1. B2 AuTi (Pm-3m): MS2 magnetization M 0.5 μ_B/atom
2. CaNa2O4Sn (C2/m), +1.6% biaxial strain in (010), no Poisson relaxation: HSE06@PBE calculated direct gap Eg,dir 3.613 eV
3. Cd3Se2Te (Cmc21), +2% biaxial strain in the (010) plane: DFT (PBEsol) lattice constant a 4.489 Å, unit-cell parameter b 23.32 Å, unit cell dimension c 7.063 Å, ρ_calc 5.595 g/cm³, average nearest-neighbor distance ⟨dNN⟩ 2.685 Å, min. Cd–1NN distance 2.659 Å
4. Al3As2P (P3m1), at the lattice parameters of Ga3PAs2: DFT (PBE) bulk modulus B 71 GPa
5. Li2BiSbS4 (Pmma): DFT (LDA) volume 20 Å3/atom
6. sudburyite (PdSb) (P63/mmc): revTPSS density of states N(E) averaged over approximately EF ± 0.2 eV 0.454 states/eV per atom
7. CoCu (P3m1), at the lattice parameters of RhCo: DFT (PBE) ħω_p,c 5.441 eV, directionally averaged resistivity–mean free path product 8.777 10⁻¹⁶ Ω m², basal-plane ρλ 7.616 10⁻¹⁶ Ω m², ρλ figure of merit for c-axis transport 12.63 10⁻¹⁶ Ω m²
8. Mg2O6SiTi (R3), uniaxial strain ∥ [0001]: -2.4%: DFT (PBEsol) effective mass of electrons 2.16 m_0
9. Ge2O8SiSn (C2): DFT (PBEsol) volume 15 Å3/atom
10. IrRuSi4 (R-3m): DFT (PBE) (remark: doubtful: it includes the strain energy of another functional's geometry) formation energy -0.4 eV atom⁻¹
11. C6Y (Pm-3m): SevenNet-l3i5 (machine-learned potential) formation energy 1.5 eV atom⁻¹
12. GaS2Se2V (P-4m2), biaxial ε∥ = -3%, (001) plane: PBE+D3(BJ) density of states N(E) averaged over approximately EF ± 0.2 eV 0.465 states/eV per atom, spin polarisation in the vicinity of the Fermi level 64.05 %, largest local magnetic moment (spin contribution) 1.031 μB, strain-induced change in total energy 10.28 meV atom⁻¹, avg. in-plane stress (+ = tension) -2.301 GPa